DFT results

formula, space group, system, theory, remark, result
MgCdRh₈Zn₄Sn₂, "I4/mmm, #139", at the lattice parameters of MgCdRh₈Zn₄Ge₂, r²SCAN, -, theoretical electronic band gap 0.00 eV
KBaP, "F4̄3m, #216", -, BLYP, -, volume per atom 39.6 Å3/atom
In5Ga3Sb8, C2/m, -, r²SCAN, -, ΔEf 0.01 eV atom⁻¹
Cu₂HgGeSeS₂Te, "Cm, #8", -, PET-OMAD-S (machine-learned potential), -, B0 63 GPa
SrCaSnPbTe₄, "P2/m, #10", uniaxial [010] strain of +3%, r²SCAN, -, theoretical smallest valence-to-conduction band gap at the same k-point 1.470 eV
HfZrO4, Cmmm, -, r²SCAN, -, B0 224 GPa
AuNiF₆, "P3, #143", -, r²SCAN, -, electronic density of states near the Fermi level (within about 0.4 eV) 0.290 states/eV per atom; spin polarization near the Fermi level -21.77 %; maximum local spin moment 1.674 Bohr magnetons; energy relative to the R3̄ ordering 5.678 meV per atom
AgCuHgPbS₄, "I4̄, #82", -, PET-OMAD-S (machine-learned potential), -, B0 60 GPa
Sc₂Ru₆C, "Fm3̄m, #225", -, LDA, -, electronic density of states near the Fermi level (within about 0.2 eV) 1.364 states/eV per atom
C20H14N2O8, P-1, at 2 GPa, r2SCAN+D3(BJ), doubtful: two programs disagree under rVV10, shortest O–X distance (X in the first shell) 1.034 Å
BaIn₂O₄, "P2₁/m, #11", (100)-plane biaxial strain: -1.6%, r²SCAN, -, hole effective mass mh* harmonically averaged over directions 1.309 m₀; ΔE vs. the undeformed cell 5.910 meV per atom; avg. in-plane stress (+ = tension) -3.581 GPa
In₂Ga₂STe₃, "P3m1, #156", -, r2SCAN+D3(BJ), -, unit-cell edge length a 4.083 Å; c-axis lattice parameter 17.01 Å; calculated density 5.303 g/cm³; avg. NN distance rNN 2.616 Å
zinc-blende beryllium selenide, "F4̄3m, #216", "-3% (111) biaxial strain, out-of-plane dimension fixed", r²SCAN, -, hole effective mass mh* harmonically averaged over directions 0.361 m₀; ΔE vs. the undeformed cell 21.83 meV per atom; avg. in-plane stress (+ = tension) -7.116 GPa
Sn2ZrPbO6, P4mm, -, G0W0+BSE, -, refractive index at λ = 589 nm from the Bethe–Salpeter equation 2.538
MgAgAs-type TiPtGe, -, (110)-plane biaxial strain: -1.2%, HSE, -, theoretical smallest valence-to-conduction band gap at the same k-point 2.526 eV; hole effective mass mh* harmonically averaged over directions 0.657 m₀; ΔE vs. the undeformed cell 4.935 meV per atom; avg. in-plane stress (+ = tension) -3.875 GPa
V₂CrIr₉, "P4/mmm, #123", -, MACE-MPA-0 (machine-learned potential), -, B0 345 GPa